Calculated properties

According to r²SCAN+U with the gap of HSE06, with independent particles, MoAl$_2$O$_6$ in #136 has a film k at 248 nm of 1.60 and a n (film, λ = 248 nm) of 1.63. At the r²SCAN with the gap of HSE06, with independent particles level, AlBiBa$_2$S$_5$ in #62 shows a film k at 248 nm of 1.25 and a n (film, λ = 248 nm) of 2.78. According to r²SCAN with the gap of HSE06, with independent particles, Ti$_5$In$_2$O$_{12}$ in #12 has a film k at 248 nm of 1.08 and a n (film, λ = 248 nm) of 2.98. According to r²SCAN with the gap of HSE06, with independent particles, PtPS in #60 has a film k at 248 nm of 1.97 and a n (film, λ = 248 nm) of 2.87. At the r²SCAN with the gap of HSE06, with independent particles level, MoMgSrBaO$_6$ in #216 shows a film k at 248 nm of 1.45 and a n (film, λ = 248 nm) of 2.41. At the r²SCAN with the gap of HSE06, with independent particles level, Al$_4$Li$_{16}$SiTe$_{12}$ in #197 shows a film k at 248 nm of 1.91 and a n (film, λ = 248 nm) of 2.95. At the r²SCAN, with independent particles level, Ni$_2$La$_3$B$_2$N$_3$ in #139 shows a film k at 248 nm of 1.23 and a n (film, λ = 248 nm) of 2.30. According to r²SCAN+U with the gap of HSE06, with independent particles, beta′-MoO3 in P21/c has a film k at 248 nm of 1.50 and a n (film, λ = 248 nm) of 3.03.